According to DFT-HSE06, the Ga(Zr) defect in baddeleyite (zirconium dioxide) (charge 0, spin 1/2, about C1 symmetry, nucleus: Zr with 7 O at 2.05 to 2.29 Å, 2.29 Å from the atom with the most spin) (remark: a lower, rearranged state exists) has a ⁹¹Zr quadrupole coupling constant CQ of -35.4 MHz, an electric field gradient asymmetry parameter of 0.32, a spin-up minus spin-down electron count in the atom's Voronoi cell of -0.012 electrons, a s-orbital spin population in the atom's PAW sphere of -0.002 electrons, an integrated p spin density inside the atomic PAW sphere of -0.001 electrons and an atomic d spin population ρd (PAW sphere) of -0.009 electrons.